DFT results

r2SCAN run on Cu₂Mg₂Sr (#12) finished: mean atoms-in-molecules (AIM) charge on Sr = 1.31 e, mean atoms-in-molecules (AIM) charge on Mg = 0.96 e, mean atoms-in-molecules (AIM) charge on Cu = -1.61 e
r2SCAN run on In₂Au₃Sr₂ (#63) finished: mean atoms-in-molecules (AIM) charge on Sr = 1.43 e, mean atoms-in-molecules (AIM) charge on Au = -1.11 e, mean atoms-in-molecules (AIM) charge on In = 0.24 e
r2SCAN+rVV10 run on Sn₂CuAg₃Ra₂S₈ (#1) finished: mean atoms-in-molecules (AIM) charge on Ag = 0.36 e, mean atoms-in-molecules (AIM) charge on Ra = 1.57 e, mean atoms-in-molecules (AIM) charge on Cu = 0.46 e, mean atoms-in-molecules (AIM) charge on Sn = 1.58 e, mean atoms-in-molecules (AIM) charge on S = -0.98 e
r2SCAN run on Hf2TiPd4Sb4 (I-42m) finished: mean atoms-in-molecules (AIM) charge on Hf = 1.74 e, mean atoms-in-molecules (AIM) charge on Ti = 1.50 e, mean atoms-in-molecules (AIM) charge on Pd = -1.04 e, mean atoms-in-molecules (AIM) charge on Sb = -0.21 e
r2SCAN run on Ni₄YAs₂ (#136) finished: mean atoms-in-molecules (AIM) charge on Y = 1.72 e, mean atoms-in-molecules (AIM) charge on Ni = -0.05 e, mean atoms-in-molecules (AIM) charge on As = -0.75 e
r2SCAN run on Au₄Ba₃Ge₄ (#71) finished: mean atoms-in-molecules (AIM) charge on Ba = 1.32 e, mean atoms-in-molecules (AIM) charge on Au = -0.79 e, mean atoms-in-molecules (AIM) charge on Ge = -0.21 e
r2SCAN run on MoV₄S₈ (#194) finished: mean atoms-in-molecules (AIM) charge on V = 1.41 e, mean atoms-in-molecules (AIM) charge on Mo = 1.45 e, mean atoms-in-molecules (AIM) charge on S = -0.89 e
r2SCAN+U run on FeMn₂F₆ (#136) finished: mean atoms-in-molecules (AIM) charge on Mn = 1.66 e, mean atoms-in-molecules (AIM) charge on Fe = 1.61 e, mean atoms-in-molecules (AIM) charge on F = -0.82 e
r2SCAN run on NbYON₂ (#1) finished: mean atoms-in-molecules (AIM) charge on Y = 2.14 e, mean atoms-in-molecules (AIM) charge on Nb = 2.53 e, mean atoms-in-molecules (AIM) charge on O = -1.39 e, mean atoms-in-molecules (AIM) charge on N = -1.64 e
r2SCAN+rVV10 run on NpHgBa₂S₆ (#14) finished: mean atoms-in-molecules (AIM) charge on Ba = 1.52 e, mean atoms-in-molecules (AIM) charge on Hg = 0.65 e, mean atoms-in-molecules (AIM) charge on Np = 1.98 e, mean atoms-in-molecules (AIM) charge on S = -0.95 e
r2SCAN+rVV10 run on C₈H₁₆B₂CaN₄ (#68) finished: mean atoms-in-molecules (AIM) charge on Ca = 1.60 e, mean atoms-in-molecules (AIM) charge on B = 1.79 e, mean atoms-in-molecules (AIM) charge on C = 0.56 e, mean atoms-in-molecules (AIM) charge on N = -1.34 e, mean atoms-in-molecules (AIM) charge on H = -0.27 e
r2SCAN run on Na₂Si₃O₇ (disodium trisilicate) (#14) finished: mean atoms-in-molecules (AIM) charge on Na = 0.90 e, mean atoms-in-molecules (AIM) charge on Si = 3.34 e, mean atoms-in-molecules (AIM) charge on O = -1.69 e
r2SCAN run on HfZrO4 (P-1) finished: mean atoms-in-molecules (AIM) charge on Hf = 2.73 e, mean atoms-in-molecules (AIM) charge on Zr = 2.69 e, mean atoms-in-molecules (AIM) charge on O = -1.35 e
r2SCAN run on Au₃Ag₂Sb (#65) finished: mean atoms-in-molecules (AIM) charge on Ag = 0.22 e, mean atoms-in-molecules (AIM) charge on Au = -0.29 e, mean atoms-in-molecules (AIM) charge on Sb = 0.42 e
r2SCAN+U run on Ni₃Sb₄O₆F₆ (#217) finished: mean atoms-in-molecules (AIM) charge on Ni = 1.45 e, mean atoms-in-molecules (AIM) charge on Sb = 2.06 e, mean atoms-in-molecules (AIM) charge on O = -1.30 e, mean atoms-in-molecules (AIM) charge on F = -0.80 e
r2SCAN run on TaCuSn2 (P4/nmm) finished: mean atoms-in-molecules (AIM) charge on Ta = 0.80 e, mean atoms-in-molecules (AIM) charge on Cu = -0.24 e, mean atoms-in-molecules (AIM) charge on Sn = -0.28 e
r2SCAN run on LiCeC₂N₄ (#11) finished: mean atoms-in-molecules (AIM) charge on Li = 0.89 e, mean atoms-in-molecules (AIM) charge on Ce = 2.15 e, mean atoms-in-molecules (AIM) charge on C = 1.73 e, mean atoms-in-molecules (AIM) charge on N = -1.62 e
r2SCAN run on Mn3GeN (Pm-3m) finished: mean atoms-in-molecules (AIM) charge on Mn = 0.88 e, mean atoms-in-molecules (AIM) charge on Ge = -0.96 e, mean atoms-in-molecules (AIM) charge on N = -1.68 e
r2SCAN run on LaRhAs (P63/mmc) finished: mean atoms-in-molecules (AIM) charge on La = 1.61 e, mean atoms-in-molecules (AIM) charge on Rh = -0.79 e, mean atoms-in-molecules (AIM) charge on As = -0.82 e
r2SCAN run on TaIrRhO₆ (#102) finished: mean atoms-in-molecules (AIM) charge on Rh = 1.50 e, mean atoms-in-molecules (AIM) charge on Ir = 1.83 e, mean atoms-in-molecules (AIM) charge on Ta = 3.01 e, mean atoms-in-molecules (AIM) charge on O = -1.06 e
r2SCAN run on Na3Ca2RhO6 (C2/m) finished: mean atoms-in-molecules (AIM) charge on Na = 0.86 e, mean atoms-in-molecules (AIM) charge on Ca = 1.53 e, mean atoms-in-molecules (AIM) charge on Rh = 1.75 e, mean atoms-in-molecules (AIM) charge on O = -1.23 e
r2SCAN+U run on Ca2NbVO6 (P21/c) finished: mean atoms-in-molecules (AIM) charge on Ca = 1.60 e, mean atoms-in-molecules (AIM) charge on Nb = 2.82 e, mean atoms-in-molecules (AIM) charge on V = 1.98 e, mean atoms-in-molecules (AIM) charge on O = -1.34 e
r2SCAN+U run on MnTeO₄ (#65) finished: mean atoms-in-molecules (AIM) charge on Mn = 1.66 e, mean atoms-in-molecules (AIM) charge on Te = 3.26 e, mean atoms-in-molecules (AIM) charge on O = -1.23 e
r2SCAN run on Mn₂NiSr₈N₈ (#12) finished: mean atoms-in-molecules (AIM) charge on Sr = 1.44 e, mean atoms-in-molecules (AIM) charge on Ni = 0.05 e, mean atoms-in-molecules (AIM) charge on Mn = 0.83 e, mean atoms-in-molecules (AIM) charge on N = -1.65 e
r2SCAN run on Ru₄VNb₅ (#123) finished: mean atoms-in-molecules (AIM) charge on Nb = 0.88 e, mean atoms-in-molecules (AIM) charge on V = 0.27 e, mean atoms-in-molecules (AIM) charge on Ru = -1.17 e
r2SCAN+rVV10 run on Ni₂Ba₂Ge (#166) finished: mean atoms-in-molecules (AIM) charge on Ba = 0.76 e, mean atoms-in-molecules (AIM) charge on Ni = -0.46 e, mean atoms-in-molecules (AIM) charge on Ge = -0.45 e
r2SCAN run on Ni₉Mn₂Cr (#123) finished: mean atoms-in-molecules (AIM) charge on Cr = 0.85 e, mean atoms-in-molecules (AIM) charge on Mn = 0.68 e, mean atoms-in-molecules (AIM) charge on Ni = -0.24 e
r2SCAN+rVV10 run on SnSbSe₂Br (#11) finished: mean atoms-in-molecules (AIM) charge on Sn = 0.96 e, mean atoms-in-molecules (AIM) charge on Sb = 1.10 e, mean atoms-in-molecules (AIM) charge on Se = -0.77 e, mean atoms-in-molecules (AIM) charge on Br = -0.53 e
r2SCAN run on Sn₄Pt₃Rh (#10) finished: mean atoms-in-molecules (AIM) charge on Rh = -0.66 e, mean atoms-in-molecules (AIM) charge on Pt = -0.94 e, mean atoms-in-molecules (AIM) charge on Sn = 0.87 e
r2SCAN run on InPtSr₃ (#12) finished: mean atoms-in-molecules (AIM) charge on Sr = 1.20 e, mean atoms-in-molecules (AIM) charge on Pt = -1.81 e, mean atoms-in-molecules (AIM) charge on In = -1.79 e
r2SCAN run on PbP₆N₁₂H₄ (#42) finished: mean atoms-in-molecules (AIM) charge on Pb = 1.44 e, mean atoms-in-molecules (AIM) charge on P = 3.66 e, mean atoms-in-molecules (AIM) charge on N = -2.10 e, mean atoms-in-molecules (AIM) charge on H = 0.45 e
r2SCAN+rVV10 run on PdLaSb (#194) finished: mean atoms-in-molecules (AIM) charge on La = 1.62 e, mean atoms-in-molecules (AIM) charge on Pd = -0.83 e, mean atoms-in-molecules (AIM) charge on Sb = -0.79 e